DFT results

- Sr₃WN₄ (C2/c): r2SCAN+rVV10 formation energy per atom -1.22 eV per atom